- Sr2NiF6 (space group P-3m1): rev-vdW-DF2+SOC largest local spin magnetic moment μ_spin 1.653 μB, maximum absolute site-resolved orbital moment m_orb 0.150 μB
- BeIn2GeN4 (space group I-42m): AM05 electron effective mass 0.13 mₑ
- Nb3SiN (1 1 0) surface (space group Cmcm), d_slab = 12.5 Å: MGGAC work function Φ 3.9 eV
- TaPt2SSe5 (space group Cm), Va_{Pt} (q = 0) defect (next to 1 S and 5 Se), 36-site supercell: HISS (remark: doubtful: the average over energy may be far from the value at the Fermi level itself, and can even change the other way) mean density of states in a window of roughly ±0.4 eV centred on EF 0.124 states/eV per atom
- CaSeO3 (space group P2_1/c), H_{O} defect (site 2 of 3), 1 out of 24: DSH calculated gap between the highest occupied and lowest unoccupied levels 3.413 eV, total spin magnetic moment of the cell 1 μB, largest local spin magnetic moment μ_spin 0.238 μB
- Cu4MnTeSe3 (space group Cm): r2SCAN magnetic moment 0.4 μ_B/atom
- Rb2TlAs (space group Amm2): vdW-DF3-opt1 volume per atom 38 Å^3/atom
- Zr5P2S4 (space group R-3m), neutral Zr vacancy (site 3 of 3), 33-atom cell, from the pure elements: r2SCAN+D3(BJ)-ATM defect formation enthalpy ΔHf 5.7 eV
- BiSeBr (space group P3m1), two-dimensional (2D) nanosheet, 1L: r2SCAN+D3(BJ) (remark: doubtful) electron affinity χ 4.5 eV
- CoPd2Al3 (space group P4/mmm), (110) surface, 8.2 Å film: PBEsol surface formation energy 1.7 J/m^2
- Bi3AsTe3 (0 1 0) surface (space group P2_1/m), d_slab = 4.3 Å: PBEsol calculated minimum direct band gap 0.463 eV
- BaIrGe (space group P4/nmm), (100) surface, 8.4 Å film: HSE06 (remark: doubtful: it includes the strain energy of another functional's geometry) surface formation energy 0.8 J/m^2
- Fe4PdNi5 (space group Pmmm): HSE06 (remark: doubtful: it relaxed to a cell whose proportions differ from the given one's by over 8%) heat of formation -0.2 eV/atom
- ZrNiGe (11-20) surface (space group P6_3mc), d_slab = 8.1 Å: r2SCAN surface formation energy 2.2 J/m^2
- IrNi5 (space group Cm), (010) surface, 6.4 Å film: PBEsol average distance from each atom to its closest neighbor 2.397 Å, height difference between the highest and lowest nuclei in the film 5.036 Å, smallest interatomic separation 2.363 Å
- Ta2Pd9Te (space group P4/mmm), O_{i} (q = 0) defect, 24 atoms per supercell, pure elements as reference: HSE06 (remark: doubtful: it includes the strain energy of another functional's geometry) defect formation enthalpy ΔHf -0.7 eV
- In7P3As4 (space group R3), Ge_{As} defect (site 2 of 2), 1 out of 8: PET-OMat-S (machine-learned potential) substitution energy 1.1 eV
- α′-Ag3In (space group Pm-3m), Si substituting for In, 1 in 8: HSE03 (remark: doubtful) mean density of states in a window of roughly ±0.4 eV centred on EF 0.299 states/eV per atom
- Ti2InN MAX phase, Hf_{In} defect, 12.5% Hf substitution: AM05 mean density of states in a window of roughly ±0.4 eV centred on EF 0.607 states/eV per atom
- NiGaAlO4 (space group Imma): HLE17 (remark: not the ground state) largest local spin magnetic moment μ_spin 1.577 μB
- Ru4CoAl5 (1 1 0) surface (space group P4/mmm), d_slab = 6.3 Å: r2SCAN+rVV10 (remark: doubtful: it includes the strain energy of another functional's geometry) surface formation energy 2.6 J/m^2
- Hf2CrSi2 (space group P4/mbm): SG4 volume per atom 16 Å^3/atom
- Os3Pd4 (space group C2/m): r2SCAN+SOC (remark: doubtful: it includes the strain energy of another functional's geometry) heat of formation 0.2 eV/atom
- Ti3Ta3C4Si2 (space group P-3m1), neutral Si vacancy, 48-atom cell: HSE12 mean density of states in a window of roughly ±0.4 eV centred on EF 0.265 states/eV per atom
- PtSeTe (space group P3m1), Fe_{Pt} defect (site 2 of 4), 6.25% Fe substitution: r2SCAN+rVV10 a 3.891 Å, c lattice constant 20.79 Å, mean dopant-site bond length (CN = 6) 2.527 Å, per-atom volume change ΔV/V0 -0.177 %
- YZrZn6 (space group P-6m2): PBEsol volume per atom 17 Å^3/atom
- MnAgAl2 (space group P4/mmm), Va_{Mn} (q = 0) defect, 32 atoms per supercell, pure elements as reference: r2SCAN+rVV10 defect formation enthalpy ΔHf 1.4 eV
- Ni3Te2Se4 (space group C2/m): r2SCAN+rVV10 (remark: doubtful: it includes the strain energy of another functional's geometry) heat of formation -0.3 eV/atom
- Zn4SSeTe2 (space group Pmm2), Va_{S} (q = 0) defect, 32-site supercell: HSE06 calculated largest spacing between adjacent energy levels near the Fermi level 2.285 eV, calculated gap between the highest occupied and lowest unoccupied levels 2.285 eV
- Mg4La2PtCu (space group Amm2), Zn_{Cu} defect, 1 out of 4: optB88-vdW (remark: doubtful: it includes the strain energy of another functional's geometry) substitution energy 0.0 eV
- LaAg3In2 (space group P6_3/mmc): vdW-DF3-opt1 (remark: doubtful: it includes the strain energy of another functional's geometry) heat of formation -0.3 eV/atom
- IrO2 (space group Pa-3), Zn_{Ir} defect, 1 out of 16: HSE06 substitution energy -0.4 eV